Computed values

Zr2ZnSi in Amm2, (010) surface, 9.5 Å film
functional: r2SCAN
avg. NN distance rNN: 2.594 Å
film thickness t from the outermost nuclear positions: 7.783 Å
shortest interatomic contact: 2.433 Å

Ir2RhAl3 in P4/mmm, #123, neutral V_Rh defect, 24-atom supercell
functional: HISS
density of states within about 0.4 eV of the Fermi energy: 0.167 states/eV per atom

In4GaTe3Se2 in C2/m, neutral Ga-on-In antisite (site 1 of 2), 30-atom cell, from the pure elements
functional: LDA
remark: doubtful: it includes the strain energy of another functional's geometry
E_f: 0.34 eV

SrAu2ZnSn in I-4m2, #119, (100) surface, slab thickness = 8.8 Å
functional: LDA
work function φ: 3.70 eV

Ti2V2Ir in I4/mmm, #139, (110) surface, slab thickness = 6.4 Å
functional: r2SCAN
work function φ: 4.50 eV

LiSrBi in Pnma, neutral Bi vacancy, 24-atom cell
functional: optB88-vdW
remark: doubtful: the moment doesn't fit the electron count, so bands are partly filled on this k-mesh
total spin magnetic moment of the cell: 0.839 μ_B
max. atomic spin moment ms: 0.025 μ_B

SrB2PbS6 in P-1, #2
functional: PBEsol
remark: doubtful
hole eff. mass (directional harmonic avg.): 0.599 m0

Nb2W2S5Se3 in P1, #1, Br_Se defect (site 1 of 3), substituted fraction x = 1/6
functional: r2SCAN
density of states within about 0.4 eV of the Fermi energy: 0.379 states/eV per atom

Cu4ZnCdGe2S4Te4 in P1, #1
functional: r2SCAN
electron effective mass: 0.10 m0

Sr5N2Se2 in C2/m, #12, (100) surface, slab thickness = 11.5 Å
functional: PBEsol
E_vac − E_VBM: 3.30 eV

TiMo2Si2C5 in R3m, #160, neutral V_Mo defect (site 2 of 2), 40-atom supercell
functional: r2SCAN+SOC
density of states within about 0.4 eV of the Fermi energy: 0.312 states/eV per atom

Ba2MgAg7 in P-4m2, #115, neutral Mg_Ag defect (site 4 of 5), vs. pure elements, 30 atoms/cell
functional: HSE06
remark: doubtful: it includes the strain energy of another functional's geometry
E_f: -0.03 eV